Computed values

NiSbO2 (C2221), spin-paired calculation by v2-sregTM -> density of states within about 0.4 eV of the Fermi energy 0.638 states/eV per atom
PtLa4O8 (Cmmm) by r²SCAN -> ρ 7.748 g/cc, average nearest-neighbor distance ⟨dNN⟩ 2.142 Å, length of lattice vector a 5.522 Å, unit-cell parameter b 12.66 Å, c-axis lattice parameter 5.388 Å, mean bond length between the Pt site and its 6 nearest neighbours 2.011 Å
C5FeO5 (C2/c), under 8 GPa by r²SCAN+D3(BJ) (remark: doubtful) -> mh* (harmonic average over directions) 2.956 m_e
Zn2Hg3Se5 (Cm), +3% [100] uniaxial strain, lateral dimensions fixed by HSE -> calculated band-gap energy 0.50 eV
AuAlGeSe4 (I-4), on the lattice of AuAlSiSe4 by MACE-MPA-0 (machine-learned potential) -> bulk elastic modulus 41 GPa
Mn5B3 (I4/mcm) by r²SCAN -> calculated band-gap energy 0.00 eV
Rb4OsO4 (C2/m) by GGA-PBEsol -> mean atomic volume 21.1 Å³/atom
C12H12Cl4AuN2 (P-1) by DFT-LDA -> density of states within about 0.4 eV of the Fermi energy 0.125 states/eV per atom
SnInAu2 (R-3m) by OFR2 (remark: doubtful: it relaxed to a cell whose proportions differ from the given one's by over 8%) -> formation energy from the elements -0.16 eV atom⁻¹
dicobalt carbide (Co2C) (Pnnm) by v2-sregTM -> density of states within about 0.2 eV of the Fermi energy 0.922 states/eV per atom
TaPd2Cu (P4/mmm) by M06-SX -> calculated band-gap energy 0.00 eV
ZrHfFeLiO6 (R3) by HSE -> calculated band-gap energy 3.90 eV